Simulation summary

HfIrAl [Pnma] by r²SCAN → spectral reflectance R(λ) at 450 nm 48 %, spectral reflectance R(λ) at 550 nm 48 %, spectral reflectance R(λ) at 633 nm 52 %, spectral reflectance R(λ) at 650 nm 52 %
Zr6SnSb [Amm2] by r²SCAN → spectral reflectance R(λ) at 450 nm 49 %, spectral reflectance R(λ) at 550 nm 54 %, spectral reflectance R(λ) at 633 nm 56 %, spectral reflectance R(λ) at 650 nm 56 %
YRhSi [Pnma] by r²SCAN → spectral reflectance R(λ) at 450 nm 44 %, spectral reflectance R(λ) at 550 nm 47 %, spectral reflectance R(λ) at 633 nm 42 %, spectral reflectance R(λ) at 650 nm 42 %
Ti3Al2O [P4132] by r²SCAN → spectral reflectance R(λ) at 450 nm 51 %, spectral reflectance R(λ) at 550 nm 52 %, spectral reflectance R(λ) at 633 nm 52 %, spectral reflectance R(λ) at 650 nm 53 %
In4Bi5 [C2/m] by r2SCAN+rVV10 → spectral reflectance R(λ) at 450 nm 89 %, spectral reflectance R(λ) at 550 nm 89 %, spectral reflectance R(λ) at 633 nm 89 %, spectral reflectance R(λ) at 650 nm 89 %
Nb3Al3C [Fd-3m] by r²SCAN → spectral reflectance R(λ) at 450 nm 47 %, spectral reflectance R(λ) at 550 nm 51 %, spectral reflectance R(λ) at 633 nm 54 %, spectral reflectance R(λ) at 650 nm 54 %
Hf4Ir3Zn [I4/mmm] by r²SCAN → spectral reflectance R(λ) at 450 nm 41 %, spectral reflectance R(λ) at 550 nm 44 %, spectral reflectance R(λ) at 633 nm 54 %, spectral reflectance R(λ) at 650 nm 55 %
TbRe2 [P63/mmc] by r²SCAN → spectral reflectance R(λ) at 450 nm 55 %, spectral reflectance R(λ) at 550 nm 60 %, spectral reflectance R(λ) at 633 nm 64 %, spectral reflectance R(λ) at 650 nm 65 %
BaSrCa2Pd [P4/mmm] by r²SCAN → spectral reflectance R(λ) at 450 nm 49 %, spectral reflectance R(λ) at 550 nm 49 %, spectral reflectance R(λ) at 633 nm 54 %, spectral reflectance R(λ) at 650 nm 55 %
HfZnGa [P63/mmc] by r²SCAN → spectral reflectance R(λ) at 450 nm 45 %, spectral reflectance R(λ) at 550 nm 49 %, spectral reflectance R(λ) at 633 nm 51 %, spectral reflectance R(λ) at 650 nm 51 %
Y4Mg3 [P6/mmm] by r²SCAN → spectral reflectance R(λ) at 450 nm 61 %, spectral reflectance R(λ) at 550 nm 65 %, spectral reflectance R(λ) at 633 nm 61 %, spectral reflectance R(λ) at 650 nm 61 %
La2Cu4Ga3Ge [P-4m2] by r²SCAN → spectral reflectance R(λ) at 450 nm 50 %, spectral reflectance R(λ) at 550 nm 54 %, spectral reflectance R(λ) at 633 nm 57 %, spectral reflectance R(λ) at 650 nm 58 %
Sr2Pt3AgGa4 [P-4m2] by r²SCAN → spectral reflectance R(λ) at 450 nm 61 %, spectral reflectance R(λ) at 550 nm 61 %, spectral reflectance R(λ) at 633 nm 65 %, spectral reflectance R(λ) at 650 nm 65 %
RhPtAgSn [F-43m] by r²SCAN → spectral reflectance R(λ) at 450 nm 42 %, spectral reflectance R(λ) at 550 nm 48 %, spectral reflectance R(λ) at 633 nm 54 %, spectral reflectance R(λ) at 650 nm 55 %
Mo2CoPt [Pmmm] by r²SCAN → spectral reflectance R(λ) at 450 nm 62 %, spectral reflectance R(λ) at 550 nm 65 %, spectral reflectance R(λ) at 633 nm 65 %, spectral reflectance R(λ) at 650 nm 65 %
Pd7Cu4Ga [P-3m1] by r²SCAN → spectral reflectance R(λ) at 450 nm 54 %, spectral reflectance R(λ) at 550 nm 61 %, spectral reflectance R(λ) at 633 nm 65 %, spectral reflectance R(λ) at 650 nm 65 %
CuAgAu2 [Pmm2] by r²SCAN → spectral reflectance R(λ) at 450 nm 56 %, spectral reflectance R(λ) at 550 nm 64 %, spectral reflectance R(λ) at 633 nm 74 %, spectral reflectance R(λ) at 650 nm 77 %
Mg4Cu3Au [P4/mmm] by r²SCAN → spectral reflectance R(λ) at 450 nm 81 %, spectral reflectance R(λ) at 550 nm 82 %, spectral reflectance R(λ) at 633 nm 79 %, spectral reflectance R(λ) at 650 nm 79 %
YPdAu2 [Fmmm] by r²SCAN → spectral reflectance R(λ) at 450 nm 47 %, spectral reflectance R(λ) at 550 nm 45 %, spectral reflectance R(λ) at 633 nm 57 %, spectral reflectance R(λ) at 650 nm 58 %
SrAg3Bi2 [C2/m] by r2SCAN+rVV10 → spectral reflectance R(λ) at 450 nm 55 %, spectral reflectance R(λ) at 550 nm 54 %, spectral reflectance R(λ) at 633 nm 53 %, spectral reflectance R(λ) at 650 nm 52 %
TaNiIr [Cmcm] by r²SCAN → spectral reflectance R(λ) at 450 nm 53 %, spectral reflectance R(λ) at 550 nm 51 %, spectral reflectance R(λ) at 633 nm 52 %, spectral reflectance R(λ) at 650 nm 53 %
SrRuSn4 [I4/mcm] by r²SCAN → spectral reflectance R(λ) at 450 nm 43 %, spectral reflectance R(λ) at 550 nm 36 %, spectral reflectance R(λ) at 633 nm 39 %, spectral reflectance R(λ) at 650 nm 40 %
Zr3O [R-3c] by r²SCAN → spectral reflectance R(λ) at 450 nm 50 %, spectral reflectance R(λ) at 550 nm 53 %, spectral reflectance R(λ) at 633 nm 54 %, spectral reflectance R(λ) at 650 nm 53 %
Y2CoGa8 [P4/mmm] by r²SCAN → spectral reflectance R(λ) at 450 nm 62 %, spectral reflectance R(λ) at 550 nm 63 %, spectral reflectance R(λ) at 633 nm 65 %, spectral reflectance R(λ) at 650 nm 64 %
Hf3Pd [Cmcm] by r²SCAN → spectral reflectance R(λ) at 450 nm 57 %, spectral reflectance R(λ) at 550 nm 58 %, spectral reflectance R(λ) at 633 nm 59 %, spectral reflectance R(λ) at 650 nm 59 %
Tm2Al3Si2 [C2/m] by r²SCAN → spectral reflectance R(λ) at 450 nm 58 %, spectral reflectance R(λ) at 550 nm 58 %, spectral reflectance R(λ) at 633 nm 57 %, spectral reflectance R(λ) at 650 nm 57 %
Sr2Pt3InGa4 [P-4m2] by r²SCAN → spectral reflectance R(λ) at 450 nm 55 %, spectral reflectance R(λ) at 550 nm 59 %, spectral reflectance R(λ) at 633 nm 64 %, spectral reflectance R(λ) at 650 nm 64 %
Y3Au2Ga7 [Cmmm] by r²SCAN → spectral reflectance R(λ) at 450 nm 56 %, spectral reflectance R(λ) at 550 nm 59 %, spectral reflectance R(λ) at 633 nm 60 %, spectral reflectance R(λ) at 650 nm 60 %
SrRhSn2 [Cmcm] by r²SCAN → spectral reflectance R(λ) at 450 nm 40 %, spectral reflectance R(λ) at 550 nm 39 %, spectral reflectance R(λ) at 633 nm 41 %, spectral reflectance R(λ) at 650 nm 42 %
LaPd4In2Al [R-3m] by r²SCAN → spectral reflectance R(λ) at 450 nm 38 %, spectral reflectance R(λ) at 550 nm 51 %, spectral reflectance R(λ) at 633 nm 69 %, spectral reflectance R(λ) at 650 nm 71 %
La3NiSn7 [Amm2] by r²SCAN → spectral reflectance R(λ) at 450 nm 57 %, spectral reflectance R(λ) at 550 nm 56 %, spectral reflectance R(λ) at 633 nm 56 %, spectral reflectance R(λ) at 650 nm 57 %
Ba3AgO [C2/m] by r2SCAN+rVV10 → spectral reflectance R(λ) at 450 nm 31 %, spectral reflectance R(λ) at 550 nm 35 %, spectral reflectance R(λ) at 633 nm 49 %, spectral reflectance R(λ) at 650 nm 50 %